Calculated properties

Q: What does LAK on r2SCAN geometries give for an O atom (bonded to 2 In and 1 Ga at 1.78 to 2.14 Å) in amorphous ternary oxide containing indium and gallium in a mole ratio of 2 to 1 (defect-free, quenched sample 8) (remark: such values missed their lab check; a learned potential made the glass)?
A: The ¹⁷O quadrupole coupling constant (C_Q) is 4.86 MHz.